Pb4SSe2Te (R-3m, rhombohedral) (R3m-type order, 40% pairs of dissimilar atoms) was studied in GGA-PBEsol, where its ΔE relative to the R3m ordered structure (20% unlike pairs) equals 0.167 meV per atom.
Within GGA-PBEsol, HfVRuNi (P4mm) (on the lattice of HfTiRuNi) is found to have an average DOS within approximately ±0.2 eV of the Fermi level of 1.098 states/eV per atom, a mean carrier speed at the Fermi energy of 2.096 10⁵ m/s, a DOS spin polarization near EF of -3.40 % and a largest atomic spin magnetic moment of 0.553 μ_B.
Pb2SSe2Sn (P-3m1, trigonal) was studied in PET-MAD-S 1.6 (machine-learned potential) (remark: without LO-TO splitting), where its maximum zone-center phonon frequency (no LO-TO splitting) equals 193 1/cm.
Within HSE, Dy2Ge2La2O (I4/mmm, tetragonal) is found to have a magnetic moment per atom of 1.2 μ_B/atom.
Within r²SCAN, PbSe5Sn4 (I4/m, tetragonal) is found to have a mass density of 6.452 g/cm^3, an average nearest-neighbor distance of 2.986 Å, a cell parameter a of 9.569 Å, a c lattice constant of 6.053 Å and a mean distance between the lead site and the 5 closest atoms of 3.056 Å.
Rh8Au (I4/mmm) was studied in SevenNet-l3i5 (machine-learned potential) (remark: without LO-TO splitting), where its maximum zone-center phonon frequency (no LO-TO splitting) equals 187 1/cm.
Within HSE, Br2ClCs2ISn (Pm, monoclinic) is found to have a mean distance between the tin site and the 4 closest atoms of 2.869 Å.
Cu5Ge (C2/m, monoclinic) ((100)-plane biaxial strain: -1.2%) was studied in r²SCAN, where its maximum first-shell Cu–neighbour separation r_max equals 2.600 Å and its strain perpendicular to the (100) plane equals 1.136 %.
CdCo6Li2Si3 (Cmmm, orthorhombic) was studied in HISS, where its calculated band gap Eg equals 0.0 eV.
Within WC, InGaAl8As4P6 (Pm) is found to have a formation energy from the elements of -0.5 eV per atom.
Within DFT-LDA, an atomically thin sheet of Mo2ReS8W (ε = +2% along the shortest lattice translation, zero transverse strain) is found to have an average DOS within approximately ±0.2 eV of the Fermi level of 0.302 states/eV per atom.
Within PET-OMAD-S+D3(BJ) (machine-learned potential), HgSc4As4Se (R3m) is found to have a V/N of 27 Å³/atom.
ZrPt2Se6 (C2/m) was studied in r2SCAN+D3(BJ), where its V/N equals 23 Å³/atom.
MoNbS8Ti2 (Pmm2, orthorhombic) ([100] axis strained uniaxially by +1%) was studied in rev-vdW-DF2, where its V/N equals 19 Å³/atom.
N8Si5Sn (Pm, monoclinic) was studied in GGA-PBEsol, where its conduction-band effective mass equals 0.51 m0.
Zr2Ti3Ge4 (P21/c) (at 4 GPa) was studied in GGA-PBEsol, where its V/N equals 16 Å³/atom.